First-principles data

Fe3CoMn2 in P4/mmm, No. 123 by hybrid DFT (HSE06) (remark: doubtful: the cell isn't fully relaxed) → net magnetic moment μ 3.2 μB/atom
AgBSnO4 in I-4 by MACE-MPA-0 (machine-learned potential) → E_form -1.6 eV atom⁻¹
LiSO3F in C2/m, No. 12, +1.5% biaxial strain parallel to (001) by HSE06+D3(BJ) (remark: without LO-TO splitting) → ω_max(Γ) 1368 1/cm
TiPdCuIn in F-43m by DFT (PBEsol) → E_form -0.4 eV atom⁻¹
ZrPd3B in Pm-3m, No. 221 by MACE-MPA-0 (machine-learned potential) → compression modulus 174 GPa
YZrPt in P4/nmm, No. 129 by DFT (PBEsol) (remark: without LO-TO splitting) → ω_max(Γ) 235 1/cm
Cs2La2SSe3 in P3m1, No. 156 by DFT (PBEsol) → volume per atom 34 Å^3/atom
MnCoRuSn in Pmmm by HSEsol → near-Fermi-level density of states (DOS, window half-width ≈ 0.4 eV) 0.417 states/eV per atom, spin polarisation in the vicinity of the Fermi level -25.77 %, maximum phonon frequency at Γ (simulation cell) 270.5 1/cm, maximum spin magnetic moment on a single atom 4.112 μB
BaCuNiGa in R3m, No. 160, using the BaIrNiGa cell parameters by DFT (PBEsol) → near-Fermi-level density of states (DOS, window half-width ≈ 0.2 eV) 0.700 states/eV per atom, average vF 4.188 10⁵ m/s, direction-averaged ωp 4.415 eV, Drude plasma frequency for light polarized in the basal plane 5.037 eV, c-axis Drude plasma frequency 2.782 eV, (ρλ)_avg over directions 12.90 10⁻¹⁶ Ω m²
ScZr4NbSi4 in P4/m, No. 83 by DFT (PBEsol) (remark: without LO-TO splitting) → ω_max(Γ) 421 1/cm
SrO in P6_3/mmc, No. 194, P63/mmc starting geometry by r2SCAN+D3(BJ) → theoretical energy gap 3.1 eV; vs lab value: SrO (Fm-3m): band gap 5.7 eV
Fe2C in I4/mcm, No. 140 by PET-OMat-S (machine-learned potential) (remark: without LO-TO splitting) → ω_max(Γ) 456 1/cm
W2GeSi3 in P4/nmm, No. 129 by PET-OMAD-S (machine-learned potential) → second-order elastic constant C44 160.6 GPa, polycrystalline Poisson's ratio ν (Hill average) 0.192, speed of sound (longitudinal, polycrystalline) 6.331 km/s, polycrystalline shear wave velocity 3.909 km/s, Debye temperature from elastic wave velocities 535.7 K
CoPt8 in I4/mmm, No. 139, under an applied pressure of 15 GPa by DFT (PBEsol) → spin polarisation in the vicinity of the Fermi level -32.93 %
TiW3 in P4/mmm, No. 123 by hybrid DFT (HSE06) → volume per atom 16 Å^3/atom
WPt2Cu in Pmmm by hybrid DFT (HSE06) → E_form -0.2 eV atom⁻¹